{"formula": "amorphous In-Ga-Zn oxide (In:Ga:Zn = 1:4:1)", "case": "O atom (neighbours Ga at 1.90 Å (which has 4 O), Ga at 1.93 Å (5 O), Ga at 2.01 Å (5 O), Zn at 2.05 Å (4 O); 2.34 Å from the defect) at an O vacancy (charge 0; the missing O was bonded to 1 In, 1 Ga and 2 Zn; nearest metals Zn at 1.7 Å, In at 1.7 Å, Zn at 1.8 Å, Ga at 2.4 Å and Ga at 3.6 Å)", "xc": "r2SCAN meta-GGA", "remark": "not checked against measurements; a learned potential made the glass; with the core hole its sign may differ", "O 1s BE shift (initial state only) vs. mean O BE of the defect-free film [eV]": 0.99, "ΔE_B(O 1s, initial state) with respect to the same site in the defect-free cell [eV]": 0.59}
{"formula": "amorphous In-Ga mixed oxide with a molar In-to-Ga ratio of 1:1", "case": "O atom (neighbours Ga at 1.90 Å (which has 4 O), Ga at 1.94 Å (4 O), Ga at 2.03 Å (6 O), In at 2.38 Å (6 O); 3.9 Å from the defect) at an O vacancy (charge +2; the missing O was bonded to 3 Ga; nearest metals Ga at 2.2 Å, Ga at 2.2 Å, Ga at 2.8 Å, Ga at 2.9 Å and Ga at 3.5 Å)", "xc": "r2SCAN meta-GGA", "remark": "not checked against measurements; a learned potential made the glass; without the cell's charged background, about 0.2 eV higher per unit of positive charge; with the core hole its sign may differ", "O 1s BE shift (initial state only) vs. mean O BE of the defect-free film [eV]": 1.02, "ΔE_B(O 1s, initial state) with respect to the same site in the defect-free cell [eV]": 0.70}
{"formula": "amorphous InGaZnO_x (In/Ga/Zn molar ratio 3/2/1)", "case": "O atom (bonded to 3 In and 1 Ga; 3.57 Å from the defect) at an O vacancy (charge 0; the missing O was bonded to 3 In and 1 Ga; nearest metals Ga at 1.6 Å, In at 2.0 Å, In at 2.6 Å, In at 2.6 Å and In at 3.6 Å)", "xc": "r2SCAN meta-GGA", "remark": "not checked against measurements; a learned potential made the glass; with the core hole its sign may differ", "O 1s BE shift (initial state only) vs. mean O BE of the defect-free film [eV]": 0.57, "ΔE_B(O 1s, initial state) with respect to the same site in the defect-free cell [eV]": 0.03}
{"formula": "amorphous InGaZnO_x (In/Ga/Zn molar ratio 2/1/3)", "case": "O atom (bonded to 1 Ga and 3 Zn; 2.76 Å from the defect) at an O vacancy holding one H (charge -1; as H on metal; the missing O was bonded to 2 In and 1 Ga; nearest metals Ga at 2.0 Å, In at 2.4 Å, In at 2.4 Å, Zn at 3.1 Å and Ga at 3.1 Å)", "xc": "r2SCAN meta-GGA", "remark": "not checked against measurements; a learned potential made the glass; it may ionize in a larger cell; metals trap two of the electrons, and in HSE06 such forms are almost never as stable as charge +1; includes a lasting rearrangement of the glass; without the cell's charged background, about 0.2 eV higher per unit of positive charge; with the core hole its sign may differ", "O 1s BE shift (initial state only) vs. mean O BE of the defect-free film [eV]": 0.35, "ΔE_B(O 1s, initial state) with respect to the same site in the defect-free cell [eV]": 0.06}
{"formula": "amorphous InGaZnO_x (In/Ga/Zn molar ratio 2/3/1)", "case": "O atom (bonded to 1 Ga and 2 Zn; 2.73 Å from the defect) at an O vacancy holding two H (charge +2; as one H on metal and a hydroxyl; the missing O was bonded to 2 In and 1 Ga; nearest metals Ga at 1.8 Å, In at 2.1 Å, In at 2.5 Å, Ga at 2.9 Å and Zn at 3.1 Å)", "xc": "r2SCAN meta-GGA", "remark": "not checked against measurements; a learned potential made the glass; without the cell's charged background, about 0.2 eV higher per unit of positive charge; with the core hole its sign may differ", "O 1s BE shift (initial state only) vs. mean O BE of the defect-free film [eV]": 0.16, "ΔE_B(O 1s, initial state) with respect to the same site in the defect-free cell [eV]": 0.23}
{"formula": "amorphous Ga-Zn mixed oxide with a molar Ga-to-Zn ratio of 2:1", "case": "O atom (bonded to 2 Ga and 1 Zn; 3.51 Å from the defect) at an O vacancy (charge 0; the missing O was bonded to 3 Ga; nearest metals Ga at 1.6 Å, Ga at 1.7 Å, Zn at 3.4 Å, Zn at 3.4 Å and Ga at 3.5 Å)", "xc": "r2SCAN meta-GGA", "remark": "not checked against measurements; a learned potential made the glass; includes a lasting rearrangement of the glass; with the core hole its sign may differ", "O 1s BE shift (initial state only) vs. mean O BE of the defect-free film [eV]": 0.50, "ΔE_B(O 1s, initial state) with respect to the same site in the defect-free cell [eV]": 0.25}
{"formula": "amorphous Ga-Zn mixed oxide with a molar Ga-to-Zn ratio of 1:2", "case": "O atom (bonded to 1 Ga and 3 Zn; 3.12 Å from the defect) at an O vacancy (charge 0; the missing O was bonded to 4 Zn; nearest metals Zn at 1.4 Å, Zn at 1.4 Å, Zn at 1.7 Å, Zn at 3.1 Å and Zn at 3.4 Å)", "xc": "r2SCAN meta-GGA", "remark": "not checked against measurements; a learned potential made the glass; with the core hole its sign may differ", "O 1s BE shift (initial state only) vs. mean O BE of the defect-free film [eV]": 0.32, "ΔE_B(O 1s, initial state) with respect to the same site in the defect-free cell [eV]": -0.12}
{"formula": "amorphous InGaZnO_x (In/Ga/Zn molar ratio 2/1/2)", "case": "O atom (bonded to 2 In and 1 Zn; 3.02 Å from the defect) at two interstitial H from a split H2 (charge 0; as one H on metal and a hydroxyl; the metals nearest to either H are Zn at 1.6 Å, In at 2.7 Å, In at 2.8 Å, Zn at 2.8 Å and In at 3.1 Å)", "xc": "r2SCAN meta-GGA", "remark": "not checked against measurements; a learned potential made the glass; with the core hole its sign may differ", "O 1s BE shift (initial state only) vs. mean O BE of the defect-free film [eV]": -0.58, "ΔE_B(O 1s, initial state) with respect to the same site in the defect-free cell [eV]": 0.13}
{"formula": "amorphous In-Ga mixed oxide with a molar In-to-Ga ratio of 3:1", "case": "O atom (bonded to 4 In; 3.38 Å from the defect) at interstitial H (charge +1; as a hydroxyl; nearest metals In at 2.4 Å, In at 2.4 Å, In at 2.8 Å, In at 2.9 Å and In at 2.9 Å)", "xc": "r2SCAN meta-GGA", "remark": "not checked against measurements; a learned potential made the glass; without the cell's charged background, about 0.2 eV higher per unit of positive charge; with the core hole its sign may differ", "O 1s BE shift (initial state only) vs. mean O BE of the defect-free film [eV]": -0.09, "ΔE_B(O 1s, initial state) with respect to the same site in the defect-free cell [eV]": 0.17}
{"formula": "amorphous Ga-Zn mixed oxide with a molar Ga-to-Zn ratio of 5:1", "case": "O atom (neighbours Ga at 1.82 Å (which has 4 O), Ga at 1.83 Å (4 O), Zn at 2.02 Å (5 O)), melt-quench model no. 3, without defects", "xc": "r2SCAN meta-GGA", "remark": "not checked against measurements; a learned potential made the glass", "O 1s BE shift (initial state only) vs. mean O BE of the defect-free film [eV]": 0.31}
{"formula": "amorphous In-Zn mixed oxide with a molar In-to-Zn ratio of 1:2", "case": "O atom (bonded to 1 In and 3 Zn; 2.25 Å from the defect) at interstitial H (charge +1; as a hydroxyl; nearest metals Zn at 2.5 Å, Zn at 2.6 Å, Zn at 2.6 Å, Zn at 2.7 Å and Zn at 2.9 Å)", "xc": "r2SCAN meta-GGA", "remark": "not checked against measurements; a learned potential made the glass; without the cell's charged background, about 0.2 eV higher per unit of positive charge; with the core hole its sign may differ", "O 1s BE shift (initial state only) vs. mean O BE of the defect-free film [eV]": 0.17, "ΔE_B(O 1s, initial state) with respect to the same site in the defect-free cell [eV]": 0.10}
{"formula": "amorphous InGaZnO4 (cooled at 3 K/ps)", "case": "O atom (bonded to 3 Ga; 3.56 Å from the defect) at an O vacancy with one H 3.7 Å away (charge -1; as H on metal; the missing O was bonded to 1 In, 1 Ga and 2 Zn; the metals nearest to the vacant site are Ga at 1.2 Å, Ga at 1.7 Å, Ga at 2.8 Å, Zn at 3.0 Å and In at 3.3 Å)", "xc": "r2SCAN meta-GGA", "remark": "not checked against measurements; a learned potential made the glass; it may ionize in a larger cell; metals trap two of the electrons, and in HSE06 such forms are almost never as stable as charge +1; without the cell's charged background, about 0.2 eV higher per unit of positive charge; with the core hole its sign may differ", "O 1s BE shift (initial state only) vs. mean O BE of the defect-free film [eV]": 0.00, "ΔE_B(O 1s, initial state) with respect to the same site in the defect-free cell [eV]": -0.21}
{"formula": "amorphous In-Ga mixed oxide with a molar In-to-Ga ratio of 1:2", "case": "O atom (bonded to 1 In and 2 Ga; 3.99 Å from the defect) at interstitial H (charge -1; as a hydroxyl; nearest metals Ga at 2.4 Å, Ga at 2.6 Å, In at 2.7 Å, Ga at 2.9 Å and In at 2.9 Å)", "xc": "r2SCAN meta-GGA", "remark": "not checked against measurements; a learned potential made the glass; metals trap two of the electrons, and in HSE06 such forms are almost never as stable as charge +1; includes a lasting rearrangement of the glass; without the cell's charged background, about 0.2 eV higher per unit of positive charge; with the core hole its sign may differ", "O 1s BE shift (initial state only) vs. mean O BE of the defect-free film [eV]": 0.37, "ΔE_B(O 1s, initial state) with respect to the same site in the defect-free cell [eV]": 0.07}
{"formula": "amorphous In-Zn mixed oxide with a molar In-to-Zn ratio of 1:1", "case": "O atom (bonded to 2 In and 1 Zn; to 3 In and 1 Zn without the defect; 3.99 Å from the defect) at an O vacancy (charge +2; the missing O was bonded to 3 In and 1 Zn; nearest metals Zn at 1.8 Å, In at 2.5 Å, In at 2.7 Å, In at 2.7 Å and Zn at 3.0 Å)", "xc": "r2SCAN meta-GGA", "remark": "not checked against measurements; a learned potential made the glass; includes a lasting rearrangement of the glass; without the cell's charged background, about 0.2 eV higher per unit of positive charge; with the core hole its sign may differ", "O 1s BE shift (initial state only) vs. mean O BE of the defect-free film [eV]": -0.26, "ΔE_B(O 1s, initial state) with respect to the same site in the defect-free cell [eV]": -0.47}
{"formula": "amorphous InGaZnO_x (In/Ga/Zn molar ratio 3/1/1)", "case": "O atom (bonded to 3 In and 1 Zn; 3.71 Å from the defect) at interstitial H (charge +1; as a hydroxyl; nearest metals Ga at 2.4 Å, In at 2.6 Å, In at 2.7 Å, Zn at 2.8 Å and In at 3.0 Å)", "xc": "r2SCAN meta-GGA", "remark": "not checked against measurements; a learned potential made the glass; without the cell's charged background, about 0.2 eV higher per unit of positive charge; with the core hole its sign may differ", "O 1s BE shift (initial state only) vs. mean O BE of the defect-free film [eV]": 0.18, "ΔE_B(O 1s, initial state) with respect to the same site in the defect-free cell [eV]": 0.23}
{"formula": "amorphous InGaZnO_x (In/Ga/Zn molar ratio 1/3/6)", "case": "O atom (bonded to 2 In and 2 Zn; 2.78 Å from the defect) at an O vacancy holding two H (charge +2; as one H on metal and a hydroxyl; the missing O was bonded to 3 In and 1 Zn; nearest metals In at 2.2 Å, In at 2.4 Å, Zn at 2.5 Å, In at 3.1 Å and In at 3.2 Å)", "xc": "r2SCAN meta-GGA", "remark": "not checked against measurements; a learned potential made the glass; without the cell's charged background, about 0.2 eV higher per unit of positive charge; with the core hole its sign may differ", "O 1s BE shift (initial state only) vs. mean O BE of the defect-free film [eV]": -0.09, "ΔE_B(O 1s, initial state) with respect to the same site in the defect-free cell [eV]": 0.18}
{"formula": "amorphous In-Ga-Zn oxide (In:Ga:Zn = 1:2:1)", "case": "O atom (bonded to 1 In and 2 Ga; 3.20 Å from the defect) at an O vacancy (charge 0; the missing O was bonded to 1 In and 2 Ga; nearest metals Ga at 1.4 Å, Ga at 1.5 Å, In at 3.3 Å, In at 3.4 Å and Ga at 3.5 Å)", "xc": "r2SCAN meta-GGA", "remark": "not checked against measurements; a learned potential made the glass; includes a lasting rearrangement of the glass; with the core hole its sign may differ", "O 1s BE shift (initial state only) vs. mean O BE of the defect-free film [eV]": -0.44, "ΔE_B(O 1s, initial state) with respect to the same site in the defect-free cell [eV]": -0.14}
{"formula": "amorphous In-Zn mixed oxide with a molar In-to-Zn ratio of 5:1", "case": "O atom (bonded to 2 In and 2 Zn; 2.27 Å from the defect) at an O vacancy holding two H (charge +2; as one H on metal and a hydroxyl; the missing O was bonded to 3 In; nearest metals In at 2.0 Å, In at 2.3 Å, In at 2.7 Å, Zn at 2.8 Å and In at 3.5 Å)", "xc": "r2SCAN meta-GGA", "remark": "not checked against measurements; a learned potential made the glass; without the cell's charged background, about 0.2 eV higher per unit of positive charge; with the core hole its sign may differ", "O 1s BE shift (initial state only) vs. mean O BE of the defect-free film [eV]": 0.09, "ΔE_B(O 1s, initial state) with respect to the same site in the defect-free cell [eV]": 0.27}
{"formula": "amorphous In-Ga-Zn oxide (In:Ga:Zn = 10:1:1)", "case": "O atom (bonded to 3 In; 3.07 Å from the defect) at an O vacancy holding one H (charge -1; as H on metal; the missing O was bonded to 3 In; nearest metals In at 1.8 Å, In at 2.2 Å, In at 2.2 Å, In at 2.9 Å and In at 3.6 Å)", "xc": "r2SCAN meta-GGA", "remark": "not checked against measurements; a learned potential made the glass; it may ionize in a larger cell; metals trap two of the electrons, and in HSE06 such forms are almost never as stable as charge +1; without the cell's charged background, about 0.2 eV higher per unit of positive charge; with the core hole its sign may differ", "O 1s BE shift (initial state only) vs. mean O BE of the defect-free film [eV]": -0.19, "ΔE_B(O 1s, initial state) with respect to the same site in the defect-free cell [eV]": 0.03}
{"formula": "amorphous InGaZnO_x (In/Ga/Zn molar ratio 5/1/6)", "case": "O atom (bonded to 2 In and 2 Zn; 3.10 Å from the defect) at interstitial H (charge -1; as H on metal; nearest metals Zn at 1.6 Å, In at 2.0 Å, Zn at 2.4 Å, Zn at 2.6 Å and Zn at 3.2 Å)", "xc": "r2SCAN meta-GGA", "remark": "not checked against measurements; a learned potential made the glass; usually not the lowest form at this charge; includes a lasting rearrangement of the glass; without the cell's charged background, about 0.2 eV higher per unit of positive charge; with the core hole its sign may differ", "O 1s BE shift (initial state only) vs. mean O BE of the defect-free film [eV]": 0.03, "ΔE_B(O 1s, initial state) with respect to the same site in the defect-free cell [eV]": 0.07}
{"formula": "amorphous InGaZnO_x (In/Ga/Zn molar ratio 2/1/1)", "case": "O atom (bonded to 2 Ga; to 1 In and 2 Ga without the defect; 2.58 Å from the defect) at an O vacancy with one H 3.7 Å away (charge -1; as H on metal; the missing O was bonded to 1 In, 1 Ga and 1 Zn; the metals nearest to the vacant site are In at 2.2 Å, In at 2.6 Å, Ga at 3.3 Å, Zn at 3.6 Å and Ga at 3.8 Å)", "xc": "r2SCAN meta-GGA", "remark": "not checked against measurements; a learned potential made the glass; it may ionize in a larger cell; metals trap two of the electrons, and in HSE06 such forms are almost never as stable as charge +1; includes a lasting rearrangement of the glass; without the cell's charged background, about 0.2 eV higher per unit of positive charge; with the core hole its sign may differ", "O 1s BE shift (initial state only) vs. mean O BE of the defect-free film [eV]": -0.90, "ΔE_B(O 1s, initial state) with respect to the same site in the defect-free cell [eV]": -0.77}
{"formula": "amorphous Ga-Zn mixed oxide with a molar Ga-to-Zn ratio of 1:5", "case": "O atom (bonded to 1 Ga and 3 Zn; to 3 Zn without the defect; 3.88 Å from the defect) at interstitial H (charge -1; as a hydroxyl; nearest metals Zn at 2.3 Å, Zn at 2.4 Å, Zn at 2.5 Å, Ga at 2.5 Å and Zn at 2.7 Å)", "xc": "r2SCAN meta-GGA", "remark": "not checked against measurements; a learned potential made the glass; metals trap two of the electrons, and in HSE06 such forms are almost never as stable as charge +1; includes a lasting rearrangement of the glass; without the cell's charged background, about 0.2 eV higher per unit of positive charge; with the core hole its sign may differ", "O 1s BE shift (initial state only) vs. mean O BE of the defect-free film [eV]": -0.09, "ΔE_B(O 1s, initial state) with respect to the same site in the defect-free cell [eV]": 0.10}
{"formula": "amorphous In-Ga mixed oxide with a molar In-to-Ga ratio of 2:1", "case": "O atom (bonded to 2 In and 1 Ga; 3.56 Å from the defect) at interstitial H (charge -1; as H on metal; nearest metals In at 1.8 Å, In at 2.0 Å, In at 3.0 Å, In at 3.4 Å and Ga at 3.5 Å)", "xc": "r2SCAN meta-GGA", "remark": "not checked against measurements; a learned potential made the glass; usually not the lowest form at this charge; includes a lasting rearrangement of the glass; without the cell's charged background, about 0.2 eV higher per unit of positive charge; with the core hole its sign may differ", "O 1s BE shift (initial state only) vs. mean O BE of the defect-free film [eV]": -0.31, "ΔE_B(O 1s, initial state) with respect to the same site in the defect-free cell [eV]": -0.11}
{"formula": "amorphous In-Ga mixed oxide with a molar In-to-Ga ratio of 1:5", "case": "O atom (bonded to 2 In and 2 Ga; 2.49 Å from the defect) at an O vacancy (charge 0; the missing O was bonded to 4 Ga; nearest metals Ga at 1.5 Å, Ga at 2.0 Å, Ga at 2.3 Å, Ga at 2.4 Å and Ga at 3.3 Å)", "xc": "r2SCAN meta-GGA", "remark": "not checked against measurements; a learned potential made the glass; with the core hole its sign may differ", "O 1s BE shift (initial state only) vs. mean O BE of the defect-free film [eV]": 0.29, "ΔE_B(O 1s, initial state) with respect to the same site in the defect-free cell [eV]": 0.09}
{"formula": "amorphous Ga-Zn mixed oxide with a molar Ga-to-Zn ratio of 1:1", "case": "O atom (bonded to 2 Ga and 1 Zn; 3.81 Å from the defect) at interstitial H (charge -1; as a hydroxyl; nearest metals Zn at 2.4 Å, Zn at 2.5 Å, Ga at 2.6 Å, Ga at 2.7 Å and Zn at 2.7 Å)", "xc": "r2SCAN meta-GGA", "remark": "not checked against measurements; a learned potential made the glass; metals trap two of the electrons; includes a lasting rearrangement of the glass; without the cell's charged background, about 0.2 eV higher per unit of positive charge; with the core hole its sign may differ", "O 1s BE shift (initial state only) vs. mean O BE of the defect-free film [eV]": 0.04, "ΔE_B(O 1s, initial state) with respect to the same site in the defect-free cell [eV]": 0.01}
{"formula": "amorphous InGaZnO_x (In/Ga/Zn molar ratio 4/1/1)", "case": "O atom (bonded to 2 In, 1 Ga and 1 Zn; 2.48 Å from the defect) at interstitial H (charge -1; as H on metal; nearest metals In at 1.8 Å, Zn at 2.0 Å, In at 2.6 Å, Ga at 3.0 Å and Ga at 3.2 Å)", "xc": "r2SCAN meta-GGA", "remark": "not checked against measurements; a learned potential made the glass; usually not the lowest form at this charge; without the cell's charged background, about 0.2 eV higher per unit of positive charge; with the core hole its sign may differ", "O 1s BE shift (initial state only) vs. mean O BE of the defect-free film [eV]": 0.24, "ΔE_B(O 1s, initial state) with respect to the same site in the defect-free cell [eV]": 0.25}
{"formula": "amorphous form of In2O3", "case": "O atom (bonded to 4 In; 3.74 Å from the defect) at interstitial H (charge -1; as a hydroxyl; nearest metals In at 2.5 Å, In at 2.6 Å, In at 2.7 Å, In at 2.8 Å and In at 2.9 Å)", "xc": "r2SCAN meta-GGA", "remark": "not checked against measurements; a learned potential made the glass; it may ionize in a larger cell; metals trap two of the electrons, and in HSE06 such forms are almost never as stable as charge +1; includes a lasting rearrangement of the glass; without the cell's charged background, about 0.2 eV higher per unit of positive charge; with the core hole its sign may differ", "O 1s BE shift (initial state only) vs. mean O BE of the defect-free film [eV]": 0.46, "ΔE_B(O 1s, initial state) with respect to the same site in the defect-free cell [eV]": 0.20}
{"formula": "amorphous In-Ga-Zn oxide (In:Ga:Zn = 1:3:2)", "case": "O atom (bonded to 2 Ga and 2 Zn; 2.50 Å from the defect) at an O vacancy holding two H (charge 0; as two H on metals; the missing O was bonded to 1 Ga and 3 Zn; nearest metals Zn at 1.7 Å, Zn at 2.0 Å, Ga at 2.3 Å, Zn at 2.9 Å and Ga at 3.2 Å)", "xc": "r2SCAN meta-GGA", "remark": "not checked against measurements; a learned potential made the glass; with the core hole its sign may differ", "O 1s BE shift (initial state only) vs. mean O BE of the defect-free film [eV]": 0.79, "ΔE_B(O 1s, initial state) with respect to the same site in the defect-free cell [eV]": -0.19}
{"formula": "amorphous In-Zn oxide (In:Zn = 2:1)", "case": "O atom (bonded to 3 In; 3.37 Å from the defect) at an O vacancy (charge 0; the missing O was bonded to 3 In; nearest metals In at 1.7 Å, In at 2.3 Å, In at 2.5 Å, In at 3.0 Å and In at 3.2 Å)", "xc": "r2SCAN meta-GGA", "remark": "not checked against measurements; a learned potential made the glass; the structure isn't a minimum in HSE06; with the core hole its sign may differ", "O 1s BE shift (initial state only) vs. mean O BE of the defect-free film [eV]": 0.14, "ΔE_B(O 1s, initial state) with respect to the same site in the defect-free cell [eV]": -0.09}
{"formula": "amorphous In-Zn oxide (In:Zn = 1:5)", "case": "O atom (bonded to 4 Zn; 3.14 Å from the defect) at interstitial H (charge +1; as a hydroxyl; nearest metals Zn at 2.3 Å, Zn at 2.3 Å, Zn at 2.6 Å, Zn at 2.6 Å and Zn at 2.7 Å)", "xc": "r2SCAN meta-GGA", "remark": "not checked against measurements; a learned potential made the glass; without the cell's charged background, about 0.2 eV higher per unit of positive charge; with the core hole its sign may differ", "O 1s BE shift (initial state only) vs. mean O BE of the defect-free film [eV]": -0.06, "ΔE_B(O 1s, initial state) with respect to the same site in the defect-free cell [eV]": 0.06}